cyclo[C(CHC)CH(O)CCHCHCH]* + * → cyclo[C(CHC)CCHCHCCH(O)]* + H* over Ru(10-15) by harmonic transition-state theory on optB88-vdW//rev-vdW-DF2 (remark: the same calculation in rev-vdW-DF2 missed its lab check on barriers) -> log10 of the forward rate constant in s⁻¹ at 200 °C 6.0, log10 of the forward rate constant in s⁻¹ at 300 °C 7.2, log10 of the forward rate constant in s⁻¹ at 400 °C 8.1, 300 °C reverse rate constant per site at unit coverages, log10(k/s⁻¹) 7.3
RhF2* dissociation to RhF* + F* at the (111) surface of rhodium by harmonic transition-state theory on rev-vdW-DF2 (remark: this method missed its lab check on barriers; no saddle, as the path falls straight to the products) -> log10 of the forward rate constant in s⁻¹ at 200 °C 9.6, log10 of the forward rate constant in s⁻¹ at 300 °C 10.4, log10 of the forward rate constant in s⁻¹ at 400 °C 10.9, 300 °C reverse rate constant per site at unit coverages, log10(k/s⁻¹) 11.1